{"formula": "bare rutile SnO₂(110)", "case": "ordered monolayer of the thiol C12H23F3S (R-SH → RS* + H*, R = 12,12,12-trifluorododecyl, H* on a surface anion)", "xc": "rev-vdW-DF2", "remark": "not checked against measurements; sensitive to the slab's thickness; a small difference, which magnifies errors", "reaction energy per added molecule (on going from 2.33 to 3.11 per nm², negative if favourable) [eV]": -2.2, "reaction energy per added molecule (on going from 3.11 to 4.66 per nm², negative if favourable) [eV]": -0.8}
{"formula": "gas-phase reaction Cr(Me-amd)3 → Cr(Me-amd)2 + Me-amd", "case": "Me-amd: N,N'-dimethylacetamidinato", "xc": "a collision-limit estimate on ωB97M-V//PBE0-D3(BJ)", "remark": "not checked against measurements", "log10 of an upper bound on the high-pressure rate constant in s⁻¹ (200 °C)": -10.3, "log10 of an upper bound on the high-pressure rate constant in s⁻¹ (300 °C)": -5.0, "log10 of an upper bound on the high-pressure rate constant in s⁻¹ (400 °C)": -1.3}
{"formula": "4H-SiC", "sg": "P6₃mc", "case": "Mg_Si–Mg_Si pair, 4H polytype, charge +1, spin 5/2, on the hexagonal site of Si and the quasi-cubic site of Si, about Cs symmetry, nucleus: C with 2 Si at 1.81 to 1.82 Å and 2 Mg at 2.06 to 2.08 Å, with the most spin", "xc": "DD-PBE0 on HSE06 geometries", "isotropic ¹³C hyperfine coupling a [MHz]": 7.07, "axial ¹³C hyperfine coupling b (A∥ = a + 2b) [MHz]": 9.51, "net spin on the atom (in its Voronoi cell) [electrons]": 0.645}
{"formula": "alpha-quartz SiO₂", "case": "Kᵢ–C_O pair, charge 0, spin 1/2, about C1 symmetry, nucleus: Si with 3 O at 1.60 to 1.64 Å and 1 C at 1.84 Å, 1.84 Å from the atom with the most spin", "xc": "DD-PBE0 on HSE06 geometries", "net spin on the atom (in its Voronoi cell) [electrons]": 0.011}